Calculated properties

When Ca2PN3 in Cmce is calculated with PET-OMAD-S (machine-learned potential), the energy of formation is -1.28 eV/atom.
We ran PET-MAD-S 1.6 (machine-learned potential) on TiNbV2N4 in P4/mmm and found that its volume is 9.5 Å³/atom.
When MoSiC2 in P-4m2 is calculated with DFT (r2SCAN), the density of states within about 0.2 eV of the Fermi level is 0.690 states/eV per atom and the mean Fermi velocity is 3.808 10⁵ m/s.
Experiment gives unstrained Sr2Ta2O7 (Cmcm) a band gap of 4.6 eV (powder). We ran M06-SX on Sr2Ta2O7 in Cmc21 (+3% biaxial strain in the (001) plane, other dimensions held) and found that its computed smallest direct gap is 4.866 eV.
When Sc2MnAuC in P4/mmm is calculated with hybrid DFT (HSE06) (remark: not the ground state; doubtful), the net moment is 0.66 μB/atom.
We ran hybrid DFT (HSE06) on rutile vanadium(IV) oxide (-1.2% uniaxial strain along [110]) and found that its largest spin moment on one atom is 1.024 μB.
We ran DFT (r2SCAN) on Ti8SiC3 in R-3m and found that its density of states within about 0.4 eV of the Fermi level is 0.656 states/eV per atom.
When Nb2MoPt in P4/mmm is calculated with OFR2, the density of states within about 0.2 eV of the Fermi level is 0.903 states/eV per atom and the mean Fermi velocity is 3.925 10⁵ m/s.